Calculated properties

crystal; space group; case; method; remark; surface energy [J/m²]
rhombohedral Pb₂STe; R3̄m, #166; (213̄4)-oriented surface; r2SCAN+rVV10; -; 0.40
monoclinic N₃O₂Zr₈; C2/m, #12; (201̄)-oriented surface; r²SCAN; -; 1.50
hexagonal Co₃GeNb₂; P6₃/mmc, #194; (101̄0)-oriented surface; r²SCAN; -; 2.45
monoclinic AlCsTe₃; P2₁/c, #14; (110)-oriented surface; r2SCAN+rVV10; -; 0.17
SnIrO4; Cmmm; (100) surface; r²SCAN; -; 1.19
orthorhombic Ca₂Rh₃Si₅; Ibam, #72; (010)-oriented surface; r²SCAN; -; 1.28
orthorhombic Ag₂BaPd₃; Cmmm, #65; (010)-oriented surface; r²SCAN; -; 1.07
Ca2Sn2As3P; C2; (11-2) surface; r2SCAN+rVV10; perhaps lowered by a distortion; 0.67
trigonal Co₃Ge₂Mn; P3̄m1, #164; (101̄3)-oriented surface; r²SCAN; -; 1.62
orthorhombic La₅Sb₄Te; Immm, #71; (105)-oriented surface; r²SCAN; -; 0.53
monoclinic Ga₄LaNd₃O₁₂; Pm, #6; (121)-oriented surface; r²SCAN; -; 1.33
tetragonal MgPr₂Si₂; P4/mbm, #127; (100)-oriented surface; r²SCAN; -; 1.27
cubic AlAs₄In₃; P4̄3m, #215; (210)-oriented surface; r2SCAN+rVV10; -; 0.90
Cs8Hg7CrH8F48; Cm; (111) surface; r²SCAN; -; 0.13
Cs24Pr7YO24; Cm; (010) surface; r²SCAN; perhaps lowered by a distortion; 0.25
tetragonal BaGeLi₂O₄; I4̄2m, #121; (101)-oriented surface; r2SCAN+rVV10; perhaps lowered by a distortion; 0.89